Calculated properties

Within r²SCAN, ordered Zr0.5Ti0.5Cu2 (P4/mmm) is found to have a spectral position of the reflectivity minimum of 400 nm and a reflectance at the dip of 43 %.
Within r²SCAN, Au7ZnIn2Sb2 (I4/mmm) is found to have a zinc electric field gradient (V_zz) of 1.16 ×10²¹ V/m², an asymmetry parameter of the electric field gradient at Zn of 0.00, a modulus of the zinc nuclear quadrupole coupling e²Qq/h of 3.42 MHz, a max. NQR freq. (Zn) of 1.03 MHz, an indium electric field gradient (V_zz) of -21.5 ×10²¹ V/m² and an asymmetry parameter of the electric field gradient at In of 0.00.
MnSn3S6 (P21/m) was studied in r²SCAN, where its Mn-projected spin moment magnitude from a calculation with spin-orbit coupling equals 4.20 μ_B.
Within r²SCAN, Sc6RuPd (I4/mmm) is found to have a net spin moment of 0.45 Bohr magnetons per atom.
Within r²SCAN+rVV10, ordered HgTe0.5Se0.25S0.25 (I-42m) is found to have a fraction of incident sunlight absorbed by an opaque specimen of 68 %, a luminous transmittance T_lum for a 10 nm thin film of 46 %, a spectral extent of optical hyperbolicity of 0.00 eV and a mean imaginary part of the interband dielectric function from 800 to 2500 nm of 4.6.
YPd2Ag (P4/mmm) was studied in r²SCAN, where its spectral position of the reflectivity minimum equals 500 nm and its reflectance at the dip equals 48 %.
C9H10ClNO (P-1) was studied in r²SCAN+rVV10, where its elastic constant C11 equals 19.0 GPa, its elastic constant C12 equals 8.0 GPa, its elastic constant C13 equals 6.8 GPa, its elastic constant C22 equals 15.7 GPa, its elastic constant C23 equals 5.3 GPa and its elastic constant C33 equals 32.8 GPa.
Sr6Sc2Al4O15 (C2) was studied in r²SCAN, where its atomic volume equals 13.6 A^3/atom.